* c-Si, Zr interstitial (Zr_i), charge +1, spin 3/2, about Td symmetry, nucleus: Si with 4 Si at 2.34 to 2.36 Å, 4.54 Å from the atom with the most spin, mean of 12 alike: r²SCAN on HSE06 geometries N↑ − N↓ in the atom's Voronoi cell 0.012 electrons
* gas-phase dissociation ZrCpCl3 → ZrCpCl2 + Cl: PBE0-D3(BJ)//ωB97X-D3(BJ) (remark: not checked against measurements) bond strength (BDE, 0 K) 4.68 eV